RPBE-D3//r2SCAN+rVV10 gives adsorption structure of Si2H6 on bare, non-hydroxylated m-HfO2(-111) (coverage 0.76 per nm², intact) (remark: not checked against measurements; at best metastable, as a reacted form is lower in r2SCAN+rVV10) an adsorbate binding energy Eb (more negative = stronger binding) of -0.61 eV. RPA+rSE@PBEsol//r2SCAN+rVV10 gives ZrCl4 adsorbate on a fluorinated α-Al2O3(0001) slab, 15.3 bridging F atoms/nm² (coverage 0.73 per nm², intact) (remark: not checked against measurements) an adsorbate binding energy Eb (more negative = stronger binding) of -0.31 eV. r2SCAN+rVV10 gives atomic S adsorbed on bare NiSi(010), in the setting Pnma, whose b is the shortest axis (coverage 0.89 per nm²) (remark: not checked against measurements; the thin slab distorts; the surface is metastable, as it has a lower form; a bond of the surface opens) an adsorbate binding energy Eb (more negative = stronger binding) of -5.24 eV. rev-vdW-DF2//r2SCAN+rVV10 gives adsorbed NH on clean anatase-TiO2(101) (coverage 0.86 per nm², intact) (remark: not checked against measurements; a bond of the surface opens) an adsorbate binding energy Eb (more negative = stronger binding) of -2.08 eV.